Computed values

[r2SCAN+U] triclinic Cr3O28P8VZn4 (P1): shear modulus = 38 GPa, Young's modulus = 102 GPa
[DFT (r2SCAN)] (0 0 1)-oriented tetragonal Cu9Sn2Y surface (P4/mbm) (remark: on the Cu side of (001), next to Cu): barrier to splitting adsorbed H2 in r2SCAN = 0.49 eV, barrier to splitting gaseous H2 in r2SCAN = 0.208 eV, energy of H2's fragments side by side in r2SCAN = -0.49 eV, transition-state energy for splitting H2 in r2SCAN = 0.21 eV
[DFT (PBEsol)] tetragonal Al6HfTa (P4/mmm): shear modulus = 102 GPa, Young's modulus = 240 GPa
[r2SCAN+rVV10] orthorhombic CsSmTe3Zn (Cmcm): bulk modulus = 22 GPa
[DFT (r2SCAN)] (0001)-oriented rhombohedral In2Ir3Zr2 surface (R-3m): work function = 4.38 eV
[DFT (r2SCAN)] tetragonal BeHg3Te4 (I-42m): bulk modulus = 44 GPa
[hybrid DFT (HSE06)] Er2GeO5 (C2/c): density = 6.95 g/cm³, energy above competing phases = -12 meV/atom [observed: Er2GeO5 (phase not stated): density = 7.28 g/cm³]
[DFT (r2SCAN)] orthorhombic BSc4Se3 (Cmmm): volume = 19.1 Å³ per atom
[DFT (r2SCAN)] tetragonal Ag2Si2Sm (I4/mmm): formation energy = -0.46 eV per atom
[DFT (r2SCAN)] (2 0 1)-oriented monoclinic Ag2Cd2Mg surface (C2/m): surface energy = 0.88 J/m²
[DFT (r2SCAN)] (3 0 1)-oriented orthorhombic La2O5Sc2 surface (Imma): surface energy = 1.11 J/m²
[DFT (r2SCAN)] YTa2N4 (Pnma), slab: large: adsorption energy of H less that of OH by r2SCAN = 1.66 eV
[r2SCAN+rVV10] monoclinic GaSe2 (C2/m): volume = 22.7 Å³ per atom
[DFT (r2SCAN)] monoclinic N2Ti3 (C2/m): bulk modulus = 211 GPa
[DFT (r2SCAN)] cubic MnSb3 (Im-3): net magnetic moment = 0.50 μB per atom
[hybrid DFT (HSE06)] LiNiMnO4 (Imma): calculated band gap = 2.15 eV
[DFT (r2SCAN)] monoclinic GaO4Ta (C2/m): density = 6.98 g/cm³, energy above competing phases = 14 meV/atom, cohesive energy = 6.33 eV/atom
[DFT (r2SCAN)] monoclinic AlIrO4 (P2_1/c): shear modulus = 129 GPa, Young's modulus = 330 GPa
[hybrid DFT (HSE06)] MnIn24Si11S36 (P1): calculated band gap = 1.15 eV
[DFT (r2SCAN)] Lu2MoO6 (C2/c): formation energy = -3.16 eV per atom
[DFT (r2SCAN)] (1 0 1)-oriented tetragonal Ir3Si surface (I4/mcm): adsorption energy of H2O by r2SCAN = -0.68 eV, adsorption energy of NH3 by r2SCAN = -1.37 eV, adsorption energy of H2O less that of NH3 by r2SCAN = 0.687 eV
[RPBE] (0 0 1)-oriented orthorhombic CsTl4Zn surface (Immm) (remark: relaxed again to a b axis 24% longer than its try's): adsorption energy of CO by RPBE = -0.10 eV, adsorption energy of COOH by RPBE = 0.22 eV, adsorption energy of CO less that of COOH by RPBE = -0.33 eV
[r2SCAN+rVV10] orthorhombic CdHg2SeTe2 (Imm2): formation energy = -0.32 eV per atom
[DFT (r2SCAN)] (10-10)-oriented trigonal Co6FeGa5 surface (P-3m1): surface energy = 2.04 J/m²